First-principles data

We ran HSE06 on an O vacancy in the near-interface region of SiO2 on strained Si0.75Ge0.25(110) (matched to Si) (2.6 Å into the amorphous SiO2 from interface 2, at a site bonded to 2 Si) (remark: one site in one model; one charge is only metastable; its rebonding leaves an atom further out short of a bond; this method missed its lab check) and found that its transition level above valence band of Si0.75Ge0.25 (+2/0) is -0.65 eV, its transition level below conduction band of Si0.75Ge0.25 (+2/0) is 1.55 eV, its transition level above valence band of amorphous SiO2 (+2/0) is 3.21 eV and its transition level below conduction band of amorphous SiO2 (+2/0) is 4.26 eV.
We ran r²SCAN on an O vacancy near the interface of HfO2/SiO2 on Si0.75Ge0.25(001) strained to Si (1.3 Å into the amorphous SiO2 from interface 1, the upper (001) face of Si0.75Ge0.25 against SiO2, at a site bonded to 2 Si) (remark: one site in one model; one charge is only metastable; not converged with the cell's size; the same calculation in HSE06 missed its lab check) and found that its transition level above valence band of Si0.75Ge0.25 (+2/+1) is -0.09 eV, its transition level above valence band of Si0.75Ge0.25 (+2/0) is -0.75 eV and its transition level above valence band of Si0.75Ge0.25 (+1/0) is -1.42 eV.
When a Ge vacancy near the interface of pseudomorphic Si on Si0.75Ge0.25(001) (7.5 Å into the Si0.75Ge0.25 from interface 1, at a site bonded to 2 Ge + 2 Si) is calculated with HSE06 (remark: one site in one model; one charge is only metastable; includes a wider rearrangement of the stack; this method missed its lab check), the transition level above valence band of Si0.75Ge0.25 (+2/+1) is -0.08 eV, the transition level below conduction band of Si0.75Ge0.25 (+2/+1) is 1.09 eV, the transition level above valence band of Si (+2/+1) is 0.08 eV and the transition level below conduction band of Si (+2/+1) is 0.90 eV.